DFT results

Li2HOI in Pnma was studied in PBEsol, where its E_f equals -1.5 eV atom⁻¹.

Within PBE, FeCdO2 in Pmmm is found to have an E_f of -0.8 eV atom⁻¹.

Within rev-vdW-DF2, PaN in P63/mmc is found to have an E_f of -1.3 eV atom⁻¹.

Within LDA, ordered MgS0.25Se0.5Te0.25 in Amm2 is found to have an E_f of -1.2 eV atom⁻¹.